Calculations on Zr2TiPd3 (Cmmm, orthorhombic) with DFT-r2SCAN yield a real part of the relative permittivity at 633 nm of -5.6 and an Im(ε) at 633 nm of 14.
With r2SCAN+U+rVV10, we obtain for CrBr2·2H2O (C2/m, monoclinic) a n(Br 4p) per atom summed over filled states of 5.6 and a centroid of the occupied Br 4p PDOS (E_VBM = 0) of -3.37 eV.
With r2SCAN+rVV10, we obtain for CaLaY2Se4 (P2/m, monoclinic) a bulk modulus B of 75 GPa.
With DFT-r2SCAN, we obtain for MgRuSi (Pnma, orthorhombic) an EFG Vzz (Mg) of -0.66 ×10²¹ V/m², an electric field gradient asymmetry η at the magnesium nucleus of 0.39, a Mg quadrupolar coupling constant CQ (absolute value) of 3.18 MHz, a maximum magnesium nuclear quadrupole resonance (NQR) frequency of 0.928 MHz, an EFG Vzz (Ru) of -7.61 ×10²¹ V/m² and an electric field gradient asymmetry η at the ruthenium nucleus of 0.08.
With DFT-r2SCAN, we obtain for Hf6VIr5 (Cmmm, orthorhombic) a total magnetic moment per atom of 0.00 μ_B/atom.
Calculations on TlPmGeCl6 (P-31c) with r2SCAN+rVV10 shifted to the HSE06 gap yield an index of refraction at 589 nm for light polarized perpendicular to the c-axis of 2.01 and a refractive index along the c axis at 589 nm of 1.96.
Calculations on Ti2AlN (R3m) with DFT-r2SCAN yield an unscreened Drude plasma frequency ħω_p of 3.88 eV, a minimum unscreened plasma energy over polarizations of 2.93 eV, a lowest plasmon energy of 15.28 eV, a fraction of incident sunlight absorbed by an opaque specimen of 48 %, a VLT (10 nm film) of 25 % and a spectral width of the hyperbolic regime of 0.00 eV.
Calculations on La2Rh4SnP3 (P-4m2, tetragonal) with DFT-r2SCAN yield a bulk resistivity times mean free path along the axis where the product is largest of 21.0 ×10⁻¹⁶ Ω m².